Ca2BiO2(AsO4) in Cmc21, orthorhombic, Ca_{Bi} defect by r2SCAN with HSE06 band edges → zero-phonon line (ZPL) for electron capture at q = 0 3.26 eV, Franck-Condon shift dFC for capture of an electron by a center of charge 0 1.42 eV, mean phonon energy Eph for capture of an electron by the 0 charge state 48 meV, Huang–Rhys factor (lower bound) for electron capture in the 0 charge state 29.3, classical barrier for electron capture by multiphonon emission at a center of charge 0 0.60 eV, peak photon energy emitted if electron capture by the 0 charge state is radiative 1.84 eV
quadruple perovskite CaCu3Mn4O12 in Im-3, (310) surface, ending in 2 Cu (out of Cu2Mn2) over 3 O, from the bulk band edges by r²SCAN → ionization potential 4.84 eV
Zn4P6ON12 in I-43m, S on N's site by HSE06 → (0/+) CTL above the VBM 3.92 eV, (0/+) CTL below the CBM 0.71 eV, (-/0) CTL above the VBM 3.92 eV, (-/0) CTL below the CBM 0.71 eV
Ga2TeSe4 in I4/m, tetragonal, Cl_{Se} defect by DD-RSH-CAM → (-/+) CTL above the VBM 1.52 eV, (-/+) CTL below the CBM 0.78 eV